Calculated properties

## Si₀.₅Ge₀.₅(100) p(2×2) buckled-dimer surface with 19.6 O atoms nm⁻² adsorbed on the initially clean surface, removal of one surface atom as GeO(g), cell area 1.23 nm²
r2SCAN+rVV10 results
remark: not checked against measurements; a rebuilt layer, which a real surface needn't reach; an upper bound; one random arrangement of the alloy
removal energy (at the easiest site found, with any ligands taken from the surface): 3.88 eV